Computed values

At the rev-vdW-DF2 level, CH3N* on ScSi(010) (Sc/Si termination, cell with c < a < b) (remark: this method missed its lab check) shows a formation energy relative to CH4(g), NH3(g) and H2(g) of 0.49 eV. At the PBEsol ΔSCF on r2SCAN+rVV10 geometries level, an F atom (bonded to Sn, and to 2 Cu of the surface) of intact adsorbed SnF4 on clean (111) surface of copper (adsorbate coverage of 1.14 per nm²) (remark: not checked against measurements; partly dissociated, with a bond stretched by over 18%) shows a F 1s binding energy shift relative to F bonded to Sn in gas-phase SnF4 (work function of the adsorbate-free surface added) of -4.35 eV. At the r2SCAN+rVV10 level, a single Co adatom on Au(111) under 3% of biaxial tension shows a shortest distance to an Au atom at the transition state of the lowest-barrier hop of 2.45 Å, a height h at the TS of the most favorable hop, above the top atom of the clean surface of 1.58 Å, an atoms-in-molecules (AIM) charge at the saddle point of the minimum-barrier hop of 0.50 e and an abs(ms) of the adatom from Hirshfeld partitioning, saddle point of the lowest-barrier hop of 2.18 μ_B. At the r²SCAN level, the 11 O atoms (those within 4 Å of the defect) at an O vacancy (charge +2; the missing O was bonded to 2 Ga and 2 Zn; nearest metals Ga at 1.7 Å, Zn at 2.1 Å, Ga at 2.5 Å, Zn at 2.7 Å and Ga at 3.1 Å) in amorphous InGaZnO4 of low density (4.75 g/cm³) (remark: not checked against measurements; a learned potential made the glass; includes a lasting rearrangement of the glass; without the cell's charged background, about 0.2 eV higher per unit of positive charge) shows a mean O 1s binding energy shift in the initial-state approximation, relative to the same atoms without the defect of 0.26 eV. According to one-shot HSE06 on r2SCAN+rVV10 orbitals and geometries, a free-standing (100) film of 6 cation layers cut from polar orthorhombic (Pca21) ZrO2 (polar axis c, 1×2 cell, bare, doped with 1 N for O and 1 F for O per 51 Å² cell, dopants in the outermost cation layer) (remark: the same calculation in r2SCAN+rVV10 missed its lab check; the doped film is only metastable with the dopants in the middle) has a segregation energy relative to dopants at the film center (negative when segregation is favored) of -0.875 eV per N. According to HISS + one-dimensional multiphonon theory with HSE06 coupling, Cr on Zn's site in wurtzite ZnO (P63mc) (net spin 2 μB at charge +2 and 3 μB at charge +1) (remark: from an extrapolated curve; other routes probably dominate; such values missed their lab check badly, and real capture can be far faster) has a direct NMP electron capture cross section, 300 K, charge state +2 of 1.9e-16 cm². At the rev-vdW-DF2 level, cyclo-[CH2CH2CH2CH2CH] on Al-terminated NiAl(100) shows a d(C_ads–Al_surf), shortest of 2.03 Å and a max. C-C bond length (adsorbate) of 1.55 Å. According to r2SCAN+rVV10, the reaction O-H* + POCl3 → O-POCl2* + HCl (first ligand exchange) on hydroxylated α-cristobalite SiO2(101) (single silanols, 4.9 OH/nm²) (simulation box cross-sectional area: 1.63 nm2) has a final-state P–O bond length (new bond) of 1.55 Å. At the ωB97X-D3(BJ) level, the abstraction reaction Ga(C2H5)3 + CH3 → Ga(CH3CH)(C2H5)2 + CH4 in the gas phase shows a distance between the C and H atoms of the reacting bond in the first reactant of 1.11 Å, a C-H Mayer BO (reacting bond, reactant 1) of 0.92, a Ga Hirshfeld charge (first reactant) of 0.50 e and a net atomic charge on the first reactant's reaction-site C from Hirshfeld population analysis of -0.23 e. According to optB88-vdW//rev-vdW-DF2, atomic O on Cp-precovered Ir(111) (1.9 Cp/nm²) (slab area 1.61 × 10⁻¹⁴ cm² per cell) (remark: the same calculation in rev-vdW-DF2 missed its lab check on clean surfaces; the layer has a lower arrangement that the search missed) has a formation energy (reference species: H2O(g), H2(g)) of 0.40 eV. According to HSE06 ΔSCF on r2SCAN+rVV10 geometries, an F atom (bonded to Al of the surface) of reacted BF3 (split into BF2 (on Al and N) and F (on Al)) on pristine AlN (10-10) facet (adsorbate coverage of 1.08 per nm²) (remark: not checked against measurements; other products may be lower) has a ΔBE(F 1s) vs. F bonded to B in BF3(g) of -5.72 eV. According to HSE06 on r2SCAN geometries, an O atom (bonded to 1 Ga and 3 Zn; to 1 Ga and 2 Zn without the defect; 3.36 Å from the defect) at an O vacancy holding one H (charge -1; as H on metal; the missing O was bonded to 1 Ga and 3 Zn; nearest metals Ga at 1.8 Å, Zn at 2.1 Å, Zn at 2.2 Å, Zn at 2.8 Å and Zn at 3.2 Å) in amorphous oxide of Ga and Zn in the atomic ratio 1:2 (remark: such values missed their lab check; a learned potential made the glass; metals trap two of the electrons, and in HSE06 such forms are almost never as stable as charge +1) has a C_Q (e²qQ/h) of ¹⁷O of 4.55 MHz.